{"formula": "KAuTl4 intermetallic", "sg": "Pmma", "xc": "r2SCAN", "mean atomic volume [Å^3/atom]": 30.1}
{"formula": "ZrMoN2", "sg": "Pnma", "case": "(112) surface", "xc": "r2SCAN", "work function φ [eV]": 4.06}